DFT results

crystal & case & method & remark & result \\
\hline
amorphous InGa₃Zn₂O₈ with an amorphous Al₂O₃ overlayer & O atom (bonded to 1 H at 0.98 Å and 2 Al at 1.78 to 1.87 Å; bonded to the added H; 2.4 Å into the amorphous Al2O3 from the interface) at an O vacancy with added 2 H (charge +4; 1.1 Å into the amorphous Al2O3 from the interface) in a stack & HSE06 ΔSCF & atoms' shifts narrowly missed their lab check; one small model of the interface; includes a wider rearrangement of the stack; an unsure alignment; atoms move off their sites; the passivant doesn't stay bonded at the defect & O 1s core-level shift with respect to the mean binding energy in the interior of a-Al₂O₃ without the defect 3.47 eV \\
a Si vacancy with added 2 H near the interface of pseudomorphic Si0.5Ge0.5 on Si(001) & 3.4 Å into the Si from interface 1 & DFT-r2SCAN & one site in one model; the same calculation in HSE06 missed its lab check & trap energy ET − EV for the 0/-1 transition, with respect to the Si₀.₅Ge₀.₅ valence band 0.17 eV \\